Simulation summary

According to r2SCAN+U, Ca8NbMo15O32 (C2/m) has a bulk elastic modulus of 147 GPa. At the r²SCAN level, CrSi17N24 (Pm, No. 6) shows a bulk elastic modulus of 248 GPa.